## beta-Ga2O3 (C2/m), Fe on Ga's site next to interstitial H, on the Ga site with 6 O neighbours at a mean 2.00 Å, net spin 4 μB at charge +2 and 5 μB at charge +1
HISS results
remark: the pair isn't bound at some charges; the host also self-traps holes; such barriers missed their lab check, and real ones can be far lower
classical barrier for hole capture at charge state +1 (configuration-coordinate diagram): 0.10 eV
non-radiative hole-capture barrier by Marcus theory, starting from charge state +1: 0.12 eV

## GaN, Zn_{Ga}-V_{N} complex, μ_tot(q = +1) = 1 μB, μ_tot(q = 0) = 0 μB
HSE06 results
remark: one charge is never the lowest (negative U); such barriers missed their lab check, and real ones can be far lower
classical barrier to electron trapping by the defect in charge state +1, from configuration-coordinate curves: 0.53 eV
Marcus electron-capture barrier, q = +1: 0.59 eV
classical barrier for hole capture at charge state 0 (configuration-coordinate diagram): 0.00 eV
non-radiative hole-capture barrier by Marcus theory, starting from charge state 0: 0.00 eV